Simulation summary

According to r2SCAN with semicore states, a Ga atom (bonded to 4 O at 1.85 to 1.93 Å) in amorphous form of Ga<sub>2</sub>O<sub>3</sub> (defect-free, melt-quenched sample 3) (remark: such values missed their lab check; a learned potential made the glass) has a NQCC C_Q for Ga-71 of 27.4 MHz.
According to r²SCAN, a Ga atom (bonded to 4 O; 3.64 Å from the defect) at an O vacancy holding two H (charge +2; as one H on metal and a hydroxyl; the missing O was bonded to 3 In and 1 Zn; nearest metals Zn at 1.8 Å, In at 2.1 Å, In at 2.4 Å, In at 2.4 Å and Ga at 3.8 Å) in non-crystalline In–Ga–Zn oxide with [In]:[Ga]:[Zn] = 2:1:1 (remark: such values missed their lab check; a learned potential made the glass) has a NQCC C_Q for Ga-71 of -12.3 MHz and a quadrupolar asymmetry of 0.37.
According to r²SCAN, a Ga atom (bonded to 4 O at 1.84 to 1.93 Å) in amorphous InGaZnO<sub>4</sub> quenched at 270 K/ps (defect-free, melt-quenched sample 3) (remark: such values missed their lab check; a learned potential made the glass) has a NQCC C_Q for Ga-71 of 23.7 MHz and a quadrupolar asymmetry of 0.29.
According to r²SCAN, a Ga atom (bonded to 4 O; 2.95 Å from the defect) at an O vacancy holding two H (charge 0; as two H on metals; the missing O was bonded to 1 In, 2 Ga and 1 Zn; nearest metals Zn at 1.9 Å, Ga at 2.0 Å, In at 2.2 Å, Ga at 3.0 Å and Ga at 3.2 Å) in non-crystalline In–Ga–Zn oxide with [In]:[Ga]:[Zn] = 1:2:1 (remark: such values missed their lab check; a learned potential made the glass; includes a lasting rearrangement of the glass) has a NQCC C_Q for Ga-71 of 17.8 MHz and a quadrupolar asymmetry of 0.53.
According to HSE06 on r2SCAN geometries, a Ga atom (bonded to 4 O; 2.50 Å from the defect) at an O vacancy holding two H (charge +2; as one H on metal and a hydroxyl; the missing O was bonded to 2 In and 1 Ga; nearest metals Ga at 1.9 Å, In at 2.1 Å, In at 2.2 Å, Ga at 3.2 Å and Ga at 3.2 Å) in amorphous In-Ga-Zn oxide (In:Ga:Zn = 1:3:2) (remark: such values missed their lab check; a learned potential made the glass) has a NQCC C_Q for Ga-71 of -29.1 MHz.
At the LAK on r2SCAN geometries level, a Ga atom (bonded to 5 O; 3.83 Å from the defect) at an O vacancy holding two H (charge +2; as one H on metal and a hydroxyl; the missing O was bonded to 4 In; nearest metals In at 2.1 Å, In at 2.2 Å, In at 2.3 Å, In at 2.6 Å and In at 3.6 Å) in amorphous ternary oxide containing indium and gallium in a mole ratio of 2 to 1 (remark: such values missed their lab check; a learned potential made the glass; the sign means little, as η is near 1) shows a NQCC C_Q for Ga-71 of 6.4 MHz.
According to r²SCAN, a Ga atom (bonded to 4 O; 3.36 Å from the defect) at an O vacancy holding one H (charge +1; as H on metal; the missing O was bonded to 3 Ga; nearest metals Ga at 1.9 Å, Ga at 2.1 Å, Ga at 2.3 Å, In at 3.0 Å and Ga at 3.4 Å) in amorphous In-Ga oxide (In:Ga = 1:5) (remark: such values missed their lab check; a learned potential made the glass) has a NQCC C_Q for Ga-71 of 19.9 MHz and a quadrupolar asymmetry of 0.14.
At the r²SCAN level, a Ga atom (bonded to 4 O at 1.81 to 1.87 Å) in non-crystalline In–Ga–Zn oxide with [In]:[Ga]:[Zn] = 1:1:2 (defect-free, melt-quenched sample 1) (remark: such values missed their lab check; a learned potential made the glass) shows a NQCC C_Q for Ga-71 of -10.3 MHz and a quadrupolar asymmetry of 0.74.